DFT results

bare α-Al2O3(0001), Al atom (in C4H10AlO; bonded to O and C, and to 3 O of the surface) of reacted AlMe2(OiPr) (split into C4H10AlO (on Al and O) and CH3 (on Al)), coverage 0.73 per nm²
functional: r²SCAN on r²SCAN+rVV10 geometries
remark: other products may be lower
initial-state Bader charge of Al (no core hole): 2.47 e
Bader charge on core-ionised Al, counting the hole's positive charge: 2.73 e
Bader electron gain ΔN of the adsorbate in response to core ionization (overestimates the transferred charge): 0.31